Computed values

the gas-phase dissociative electron attachment e⁻ + SiF3(OMe) → SiF2(OMe)⁻ + F by B2GP-PLYP-D3(BJ)//ωB97X-D3(BJ) (remark: not checked against measurements) -> thermodynamic energy threshold E_thr at 0 K 5.03 eV
La⁺ + Br⁻ ion-pair channel in gas-phase electron–LaBr collisions by ωB97M-V//ωB97X-D3(BJ) (remark: not checked against measurements; a ground state's spin is unsure; spin-contaminated; an atom's spin-orbit lowering may be too small) -> thermodynamic energy threshold E_thr at 0 K 6.64 eV
SiI₂N(C(CH₃)(NCH₃))(CH₃)(a) fragmentation to SiIN(C(CH₃)(NCH₃))(CH₃)(a) + I(a) on (011)-oriented IrSi with a terminating layer of Si (axes chosen so that b < a < c) by rev-vdW-DF2 (remark: not checked against measurements) -> ΔE_rxn (species adsorbed separately) -0.81 eV
amorphous In-Ga-Zn oxide (In:Ga:Zn = 1:2:1), Ga atom (bonded to 4 O; 3.91 Å from the defect) at an O vacancy (charge +2; the missing O was bonded to 1 In, 1 Ga and 1 Zn; nearest metals Zn at 2.1 Å, Ga at 2.7 Å, In at 2.9 Å, Zn at 3.4 Å and Ga at 3.5 Å) by r²SCAN (remark: not checked against measurements; a learned potential made the glass; includes a lasting rearrangement of the glass; without the cell's charged background, about 0.2 eV higher per unit of positive charge; with the core hole its sign may differ) -> initial-state chemical shift of the Ga 1s binding energy from its mean in the defect-free film 0.07 eV, initial-state Ga 1s core-level binding energy shift relative to the same atom in the defect-free structure 0.18 eV
α-Al2O3 [R-3c], interstitial H next to interstitial O, charge -1, atom: Al with 7 O at 1.87 to 2.26 Å, 1.9 Å from the defect by r2SCAN ΔSCF (remark: such values missed their lab check, which had only other elements) -> Al 2p XPS chemical shift relative to the defect-free host -0.32 eV, Al 2p BE shift due to initial-state effects, relative to the perfect lattice -0.26 eV, screening contribution to the Al 2p binding-energy shift with respect to the pristine crystal -0.06 eV
amorphous SiO2 with 4.1 OH per nm², reaction [C2H3O2]* + HfCp(OMe)3 → OMe* + [C2H3O2]Hf(C5H5)(OMe)2 (HfCp(OMe)3 = (cyclopentadienyl)trimethoxohafnium) at a full inhibitor layer of acetic acid (bound by AcOH + OH* → C2H3O2* + H2O; 3.4 per nm²), less one molecule per cell,, 1.45 nm² cell, gas at 10 Pa by transition-state theory on r2SCAN+rVV10 (remark: not checked against measurements; one patch of a glass that a learned potential made; the slab has a lower form; with estimated vibrations) -> log10 of the prefactor of the reaction from the adsorbed state in s⁻¹ at 250 °C 13.1, log10 of the surface reaction rate constant relative to the adsorbed state, k in s⁻¹, T = 250 °C 2.0
interstitial O in non-crystalline Ga-Zn oxide of metal ratio Ga:Zn = 1:2, peroxo site, q = 0 geometry: d(O–Ga) = 1.90 Å, d(O–Zn) = 2.08 Å, d(O′–Zn) = 1.92 and 1.98 Å by HSE06 (relaxed in HSE06) (remark: a learned potential made the glass; not checked against measurements, and a related check on crystals missed; the RPA puts such levels lower in energy; one site in one model) -> Ec − ε(0/-2) 1.07 eV
Si(001)-2×1 with all other surface sites capped by H, band of the Ge-Si stretch of SiH3 bonded to Ge (mixed with the motion of the slab's own bonds; one mode per cell) at the reacting site after the step SiH3Cl(g) → SiH3* + Cl* (at neighbouring atoms of two dimers in one row (bare Ge and bare Ge)), cell area 2.4 nm² by PBEsol (remark: the product may have lower forms) -> mean bond length ⟨r⟩ of the stretching bonds 2.379 Å